DFT results

Formula & Space group & Functional & ρ_calc [g/cc] & ⟨d_NN⟩ [Å] & a-axis lattice constant [Å] & Unit-cell parameter c [Å] & Mean distance d_avg of the 5 nearest atoms from the Se site [Å] \\
\hline
HfZr5Se6 & P-62m & DFT (r2SCAN) & 6.783 & 2.619 & 6.663 & 7.057 & 2.689 \\